DFT results

With r²SCAN on PBEsol geometries, we obtain for Ni lattice sites left vacant at random in Ni1 Si2 (Fm-3m, no. 225) (defect-to-lattice-site ratio 12.1:100, corresponding to 36% of the nickel positions) an approximate percentage of the projected density of states at EF on Ni atoms of 53 % and an approximate percentage of the projected density of states at EF on Si atoms of 47 %.

Calculations on an As atom occupying a Sn lattice site (AsSn) in rutile SnO2 (Δμi = 0 for all elements, relative to the elemental phases) with rev-vdW-DF2 with HSE06 band edges (remark: not checked against measurements) yield a formation energy (EF = Eg/2) of 1.04 eV and a most stable charge state with the Fermi level at midgap of 1 e.

With scalar-relativistic PBE0, we obtain for the chlorine–iron neutral-atom pair in isolation (most stable electronic state found, E = 0 for the dissociated atoms) (remark: not checked against measurements) an interaction energy at a separation of 1.8 Å of -2.534 eV.

Calculations on an In atom (bonded to 5 O; to 6 O without the defect; 1.96 Å from the defect) at an O vacancy holding one H (charge -1; as H on metal; the missing O was bonded to 3 In; nearest metals In at 1.9 Å, In at 1.9 Å, In at 2.0 Å, Zn at 2.9 Å and Ga at 3.5 Å) in a-InGaZnO4 (cooling rate 3 K/ps) with r2SCAN (remark: such values missed their lab check, which had only other elements; a learned potential made the glass; metals trap two of the electrons, and in HSE06 such forms are almost never as stable as charge +1; includes a lasting rearrangement of the glass) yield a C_Q (e²qQ/h) of ¹¹⁵In of -141 MHz and a quadrupole asymmetry parameter η of 0.81.

Calculations on purple plague (AuAl2) (Fm-3m, no. 225) with RPBE + Boltzmann transport with electron-phonon scattering (remark: the same calculation in r2SCAN missed its lab check) yield a phonon contribution to the electrical resistivity at 295 K of 6.42 micro-ohm cm and an electron mean free path λ at 295 K, from the ρλ product and the phonon-limited resistivity of 16.1 nm.

With HSE06 on r²SCAN geometries, we obtain for an ordered alloy with C on 1 of 8 In sites in InP (F-43m) (neutral In7CP8 cell of symmetry F-43m, in shear on (111) along [11-2], other stresses relaxed) (remark: not checked against measurements; a rough estimate, from a coarse k-mesh; earlier instabilities weren't tested) an estimated ideal shear strength (ISS) at the peak strain from r2SCAN of 3.15 GPa.

With PBEsol + transition-state theory with r²SCAN vibrations, we obtain for an Os interstitial (Os_i) in Os1 Si1 (Pm-3m, no. 221) (remark: the same calculation in r2SCAN missed its lab check on diffusion in compounds; a lower path may exist) a log₁₀ of the defect's own diffusivity (cm²/s, not multiplied by defect concentration) at 300 °C of -8.2.

Calculations on the etch step (*O)3Si(CH3) + HF(g) + NH3(g) → (*O)3SiF + CH4(g) + NH3(g) (HF replacing CH3, with NH3 as the proton's relay) on a-SiO2 (4.1 Si-CH3/nm²) (reacting Si initially has nearest neighbors O at 1.62, 1.64 and 1.67 Å and C at 1.85 Å and loses its bond to the one at 1.85 Å, 1.45 nm² cell) with r²SCAN+rVV10 (remark: one patch of a glass that a learned potential made; one site of one small amorphous model) yield a lower bound on the wavenumber of the unstable (imaginary) mode at the TS of 1105 cm⁻¹.